DFT (PBEsol) run on MgBi2O6 (space group P42/mnm), Fe substituting for Bi, 1 in 8 finished: substitution energy E_sub = 0.44 eV
r2SCAN meta-GGA run on CsCl-type RhIn (space group Pm-3m), Pb substituting for In, 1 in 16 finished: substitution energy E_sub = 1.56 eV
r2SCAN+rVV10 run on PdGeSe3 (space group C2/m), Ga substituting for Ge, 1 in 6 finished: substitution energy E_sub = -0.17 eV
BLYP run on CaCo2P2 (space group P3_221, #154), Co-site Ru (site 2 of 2), site fraction 1/12 (remark: doubtful: it includes the strain energy of another functional's geometry) finished: substitution energy E_sub = 0.21 eV
DFT (PBEsol) run on KICl2 (space group P6_3/mmc, #194), K-site Rb, site fraction 1/8 finished: substitution energy E_sub = -0.04 eV
r2SCAN meta-GGA run on ordered Cd0.6Hg0.4S0.2Te0.8 (space group P1, #1), Cd-site In (next to 4 Te), site fraction 1/9 (remark: doubtful) finished: substitution energy E_sub = 0.73 eV
MACE-MPA-0 (machine-learned potential) run on MgCu4In (space group F-43m, #216), Cu-site Ag, site fraction 1/16 finished: substitution energy E_sub = 0.34 eV
r2SCAN+D3(BJ)-ATM run on MgSc2Au4Al (space group R-3m), Li substituting for Mg, 1 in 4 (remark: doubtful: it includes the strain energy of another functional's geometry) finished: substitution energy E_sub = 0.18 eV
HSE06 hybrid DFT run on Pd3AuSb8 (space group R-3, #148), Sb-site In (next to 1 Au, 2 Pd and 1 Sb), site fraction 1/16 finished: substitution energy E_sub = 0.23 eV
DFT (PBEsol) run on MgTi2Nb (space group P4/mmm, #123), Ti-site Hf, site fraction 1/16 finished: substitution energy E_sub = 0.10 eV
DFT (PBEsol) run on CuInTe2 (space group I-42d, #122), Cu-site Cd, site fraction 1/8 finished: substitution energy E_sub = 0.20 eV
PET-OMAD-S (machine-learned potential) run on CsPH (space group P1, #1), Cs-site Rb (10-fold site), site fraction 1/12 finished: substitution energy E_sub = 0.16 eV
r2SCAN meta-GGA run on W6IrCo (space group Pm-3, #200), Ir-site In, site fraction 1/4 (remark: doubtful: it includes the strain energy of another functional's geometry) finished: substitution energy E_sub = 2.02 eV
optB88-vdW run on MgSc3N (space group P1, #1), N-site As (site 2 of 2), site fraction 1/6 (remark: doubtful: it includes the strain energy of another functional's geometry) finished: substitution energy E_sub = 3.16 eV
DFT (PBEsol) run on AlB2-type VB2 (space group P6/mmm), Mo substituting for V, 1 in 8 finished: substitution energy E_sub = 1.39 eV
DFT-LDA run on ordered ZnS0.5Se0.5 (space group Pmc2_1, #26), Zn-site Cu (site 3 of 4), site fraction 1/16 (remark: doubtful: it includes the strain energy of another functional's geometry) finished: substitution energy E_sub = 1.46 eV
r2SCAN+rVV10 run on PbZnS2 (space group P3m1), Se substituting for S (site 4 of 4), 1 in 16 finished: substitution energy E_sub = 0.05 eV
DFT-LDA run on clausthalite (PbSe), Pb-site Ta, site fraction 1/16 (remark: doubtful: it includes the strain energy of another functional's geometry) finished: substitution energy E_sub = 2.63 eV
DFT-LDA run on two-layer pseudowollastonite (CaSiO3) (space group C2/c, #15), Ca-site Ba (site 2 of 2), site fraction 1/6 (remark: doubtful: it includes the strain energy of another functional's geometry) finished: substitution energy E_sub = 0.65 eV
SevenNet-0 (machine-learned potential) run on L12 NbRu3, Nb-site Pb, site fraction 1/8 finished: substitution energy E_sub = 2.56 eV
HSE06 hybrid DFT run on Ga2AlAsSb2 (space group P2, #3), Sb-site P (site 3 of 3), site fraction 1/8 (remark: doubtful: it includes the strain energy of another functional's geometry) finished: substitution energy E_sub = -0.43 eV
DFT-LDA run on TaW2MoP4 (space group P3m1), Sb substituting for P (next to 3 Mo and 3 W), 1 in 16 (remark: doubtful: it includes the strain energy of another functional's geometry) finished: substitution energy E_sub = 2.94 eV
DFT-LDA run on α-FeMoO4, Fe-site Al (site 1 of 2), site fraction 1/4 (remark: doubtful: it includes the strain energy of another functional's geometry) finished: substitution energy E_sub = -4.46 eV
MS0 run on Ag2HgGeSSe3 (space group Cm, #8), Ge-site Sn, site fraction 1/4 (remark: doubtful: it includes the strain energy of another functional's geometry) finished: substitution energy E_sub = -0.16 eV
PET-OMat-S (machine-learned potential) run on Ca3PtPd2Ni6 (space group C2/m, #12), Ni-site Co, site fraction 1/18 finished: substitution energy E_sub = 0.50 eV
DFT (PBEsol) run on ordered Mg0.5Zn0.5Se (space group P3m1, #156), Se-site Cl (next to 1 Mg and 3 Zn), site fraction 1/18 (remark: doubtful) finished: substitution energy E_sub = 0.94 eV
SOGGA run on Pd3ZnIn2 (space group P4/mmm, #123), Pd-site Cu (next to 4 In, 6 Pd and 4 Zn), site fraction 1/12 (remark: doubtful: it includes the strain energy of another functional's geometry) finished: substitution energy E_sub = 0.97 eV
r2SCAN meta-GGA run on RuIr (space group I4_1/amd, #141), Ir-site Pt, site fraction 1/16 (remark: doubtful) finished: substitution energy E_sub = 0.09 eV
r2SCAN+SOC run on La2Cu3GaGe4 (space group P-4m2, #115), Ge-site In (site 1 of 3), site fraction 1/16 finished: substitution energy E_sub = 0.28 eV
MACE-MPA-0 (machine-learned potential) run on Mg2CuGa8 (space group Cmmm, #65), Ga-site Sn (site 2 of 3), site fraction 1/24 (remark: doubtful) finished: substitution energy E_sub = 0.24 eV
r2SCAN+SOC run on chalcopyrite CuAlS2 (space group I-42d, #122), Cu-site Bi, site fraction 1/8 (remark: doubtful: it includes the strain energy of another functional's geometry) finished: substitution energy E_sub = 3.43 eV
r2SCAN-L run on BaCaRh2Ge2 (space group P4mm), Sb substituting for Ge (site 2 of 2), 1 in 8 (remark: doubtful: it includes the strain energy of another functional's geometry) finished: substitution energy E_sub = 0.03 eV